Calculated properties

LaMgI$_5$ (Cmcm, orthorhombic) was studied in HSE06 hybrid DFT, where its theoretical bandgap energy equals 2.65 eV.
Within G0W0 with spin-orbit coupling, RbTlHfSe$_3$ (P2$_1$/m, monoclinic) is found to have a theoretical bandgap energy of 2.06 eV.